At the MS-PBEl level, a neutral Pt-on-Ge antisite in Pt5NiGeSi2 in C2 (36-atom cell, from the pure elements) (remark: doubtful: it includes the strain energy of another functional's geometry) shows a defect formation energy of 2.0 eV. At the rev-vdW-DF2 level, monoclinic NbS11SeTa3 in #6 shows a D(E) averaged from about 0.4 eV below to about 0.4 eV above EF of 0.229 states/eV per atom and a Ta4SeS11–Nb4SeS11 mixing energy (Pm endmembers as reference) of -0.286 meV per atom. According to DFT-HSE06, trigonal Au3Rh2Zn4 in #164 has a D(E) averaged from about 0.4 eV below to about 0.4 eV above EF of 0.202 states/eV per atom. According to DFT-HSE06, orthorhombic AgSSrTe2Y in #63 has a calculated maximum bandgap in the neighbourhood of the Fermi energy of 1.640 eV and a calculated energy gap between occupied and unoccupied states of 1.640 eV. At the DFT-HSE06 level, the (11-20) face of hexagonal AgAuK2Te2 in #187 (7.0 Å thick) shows an ionization potential (IP) of 5.0 eV. According to DFT-r2SCAN, the (0001) face of hexagonal AlMg2Pd in #194 (17.2 Å thick) has a D(E) averaged from about 0.2 eV below to about 0.2 eV above EF of 0.306 states/eV per atom. At the r²SCAN+SOC level, a sheet of Fe2Te in P-3m1 (2 layers) shows a magnetic moment per atom of 1.7 μ_B/atom. At the DFT-PBEsol level, a (010) slab of As4Au2La3 (around 8 Å in thickness, indices relative to the ordered structure's axes, outermost As exchanged for P) shows a mean NN distance of 2.615 Å, a separation of the outermost nuclei along the surface normal of 6.389 Å and a nearest-neighbour separation between a substitutional atom and the host film of 2.438 Å. According to SevenNet-l3i5 (machine-learned potential), the (101) face of tetragonal Al2NbPt3 in #123 (13.7 Å thick) has a surface formation energy of 1.7 J/m². At the MS1 level, the (100) face of tetragonal Al2MoO6 in #136 (6.7 Å thick) shows an ionization potential (IP) of 7.3 eV. According to DFT (LDA), an Ag atom occupying an Au lattice site (Ag_Au) in L10 AuCu in #123 (with 12.5% silver) has a D(E) averaged from about 0.4 eV below to about 0.4 eV above EF of 0.281 states/eV per atom. At the r²SCAN+D3(BJ) level, Hf2PtS6 in C2/m shows a ΔHf of -1.4 eV per atom. According to DFT-r2SCAN, monoclinic P2Rh2SSe in #4 has an onset energy of strong light absorption (abs. coeff. 10/μm) of 1.941 eV, an optical reflectivity at a wavelength of 589 nm of 51.71 %, an index of refraction n for 589 nm light of 5.819, a k (589 nm) of 1.305, an index of refraction n for 193 nm light of 1.631 and a k (193 nm) of 2.254. At the PBEsol+DMFT level, the (110) face of tetragonal Ir4Mo5Rh in #123 (3.9 Å thick) shows a long-time d-shell moment in the paramagnet (maximum over sites) of 0.129 μ_B, a maximum short-time (τ = 0) d-shell moment of 1.798 μ_B and a quasi-particle mass in units of the bare band mass of 1.090. According to HSE12+SOC, monoclinic N4NbO2TaY2 in #6 has a calculated bandgap of 3.8 eV. At the DFT-HSE06 level, the (110) surface of CsInBr3 in Fm-3m (8.0 Å film) shows a calculated direct gap Eg,dir of 2.954 eV. At the DFT-PBEsol level, an In atom occupying a Mg lattice site (In_Mg) (site 2 of 4) in rhombohedral ordered Mg0.875Zn0.125O in #166 (with 14.3% indium) (remark: doubtful) shows a total spin magnetic moment of the cell of 0.206 μ_B and a maximum spin magnetic moment on a single atom of 0.061 μ_B. At the DFT (LDA) level, the (311) face of Si-I (film thickness: 16.4 Å, termination: H) shows a calculated direct gap Eg,dir of 1.062 eV. Experiment gives bulk Si (Fd-3m) a smallest direct gap of 3.48 eV. According to DFT (LDA), the (100) face of orthorhombic AlCCo2Y in #63 (7.6 Å thick) has an E_vac − EF of 4.3 eV. According to HISS, the (010) face of orthorhombic CuK2NbSe4 in #70 (13.4 Å thick) has a CBM depth below vacuum of 3.0 eV. At the DFT-r2SCAN level, the (110) face of tetragonal Ag4CoSc5 in #123 (4.6 Å thick) shows a surface formation energy of 1.3 J/m². At the DFT-PBEsol level, Zr4Sn4Fe2CoNi in P4 shows a ΔHf of -0.4 eV per atom. At the PET-OMat-S (machine-learned potential) level, a neutral Ag vacancy (V_Ag) (site 3 of 3) in rhombohedral Ag6Cu in #166 (supercell size: 28 atoms, chemical potential limit: Ag-rich) shows a defect formation energy of 0.7 eV. According to DFT-HSE06, the (101) face of tetragonal Ge2Ni2Sr in #139 (11.5 Å thick) has a D(E) averaged from about 0.2 eV below to about 0.2 eV above EF of 0.437 states/eV per atom.